Within RPBE//rev-vdW-DF2, SiC* → C* + Si* on Mo(110) (remark: not checked against measurements) is found to have a ΔE_rxn (species adsorbed separately) of -0.24 eV.
the aqueous cleavage of the Si-Si bond of SiH2(SiH3)-SiH3 (a cluster model of silicon) by water (helped by NH3) (3 further explicit waters, etchant at 1 mol/L, associative path) was studied in r2SCAN-D4/SMD//B3LYP-D4 (remark: this method missed its lab check), where its Gibbs free energy barrier at 25 °C (largest rise from the reactants or any preceding minimum) equals 83.2 kJ/mol and its log10 of the reaction rate per bond in 1/s from the Eyring equation at 25 °C with 1 M etchant equals -1.8.
Within ωB97M-V with measured sublimation enthalpies, the reaction Ir(acac)(CO)2(g) → Ir(s) + CH3C(O)CHCCH2(g) + 1/2 CO2(g) + 3/2 CO(g) + 1/2 H2O(g) (acac: acetylacetonate) (remark: this method missed its lab check) is found to have a ΔH_r at 298 K of 1.98 eV.
GaN in the NaCl (B1) structure containing 2.08% lithium and 4.17% zirconium on the metal sites (0 GPa, Ga45Zr2LiN48 quasirandom supercell, single configuration) was studied in PBEsol (remark: the same calculation in r2SCAN+rVV10 missed its lab check), where its total energy relative to the wurtzite structure equals 738.1 meV per formula unit.
An In atom (neighbours O at 2.15, 2.21, 2.22, 2.34 and 2.48 Å; H at 1.86 Å; nearest metal Zn at 3.12 Å; 1.86 Å from the defect) at an O vacancy holding one H (charge +1; as H on metal; the missing O was bonded to 3 In and 1 Zn; nearest metals In at 2.0 Å, In at 2.2 Å, Zn at 2.2 Å, In at 2.7 Å and In at 3.5 Å) in amorphous In-Ga-Zn oxide (In:Ga:Zn = 5:1:3) was studied in LAK on r2SCAN geometries (remark: such values missed their lab check, which had only other elements; a learned potential made the glass; the sign means little, as η is near 1), where its C_Q(¹¹⁵In) equals 162 MHz and its quadrupolar asymmetry equals 1.
SiFI2* dissociation to SiFI* + I* on the NiSi(111) surface exposing both Ni and Si was studied in optB88-vdW//rev-vdW-DF2 (remark: the same calculation in rev-vdW-DF2 missed its lab check), where its activation barrier relative to the adsorbed reactant equals 0.08 eV.
the reaction RuCl2(CO)* → RuCl(CO)* + Cl* on Ru(0001) was studied in optB88-vdW//rev-vdW-DF2 (remark: this method puts whole depositions too far uphill), where its ΔE_rxn (species adsorbed separately) equals -0.81 eV.
The (111) surface of HfSi [Pnma] (outer planes as cut: Hf/Hf/Si/Hf at depths of 0.0/0.3/0.6/0.7 Å, axes: 6.9 × 3.8 × 5.2 Å) was studied in optB88-vdW//rev-vdW-DF2 (remark: not checked against measurements), where its E_surf (at mid-range chemical potentials) equals 2.61 J/m².
gaseous AuO (name: gold monoxide) was studied in binary-encounter-Bethe (BEB) theory on Hartree-Fock orbitals with an ωB97M-V threshold (remark: not checked against measurements; Hartree-Fock's electronic state may differ from DFT's), where its peak total electron-impact ionisation cross-section equals 7.12 Å² and its peak position of the electron-impact ionization cross section equals 87 eV.
Within RPBE, a single Ru adatom at a square-microfacet (A-type) step on the Rh(111) surface (remark: functionals disagree on its spin) is found to have an energy change on moving from the terrace to the foot of the step of -1.063 eV.
An O atom (bonded to 3 In; to 4 In without the defect; 1.56 Å from the defect) at interstitial H (charge +1; as a hydroxyl; nearest metals Ga at 2.5 Å, In at 2.6 Å, In at 2.6 Å, Zn at 2.8 Å and In at 2.9 Å) in amorphous In-Ga-Zn oxide (In:Ga:Zn = 2:1:1) was studied in r2SCAN (remark: such values missed their lab check; a learned potential made the glass), where its ¹⁷O quadrupole coupling C_Q (eQV_zz/h) equals 2.97 MHz and its quadrupolar asymmetry equals 0.73.
As at the Zn position in wurtzite zinc monoxide [P63mc] (q = +1, n_def = 1 × 10²⁰ cm⁻³, no scattering by free carriers) was studied in r2SCAN + T-matrix and Boltzmann transport (remark: this method missed its lab check on dopants that give free carriers; the defect's scattering is probably a little low; the longest shear waves are probably too slow), where its average phonon-defect scattering rate at 0.5 THz equals 0.25 ns⁻¹ and its average phonon-defect scattering rate at 1 THz equals 3.7 ns⁻¹.